HSE06 (partly with r²SCAN force constants) + T-matrix and Boltzmann transport run on GaN, B interstitial defect, defect charge +1, conc. 1E20 cm-3, w/o free-carrier scattering, directional avg. (remark: the same calculation in r2SCAN missed its lab check on dopants that give free carriers; the defect's scattering is probably a little low) finished: thermal conductivity (lattice part, 200 K) = 187 W m⁻¹ K⁻¹, thermal conductivity (lattice part, 400 K) = 97.6 W m⁻¹ K⁻¹, thermal conductivity (lattice part, 600 K) = 69.0 W m⁻¹ K⁻¹
r²SCAN + T-matrix and Boltzmann transport run on alpha-Al2O3 (R-3c), interstitial Co, charge +1, 2 unpaired electrons, no free-carrier scattering, 1e20 defects/cm³, averaged over directions (remark: this method missed its lab check on dopants that give free carriers; the defect's scattering is probably a little low; leaves out scattering by the defect's spin or reorientation) finished: thermal conductivity (lattice part, 200 K) = 50.2 W m⁻¹ K⁻¹, thermal conductivity (lattice part, 400 K) = 22.2 W m⁻¹ K⁻¹, thermal conductivity (lattice part, 600 K) = 15.0 W m⁻¹ K⁻¹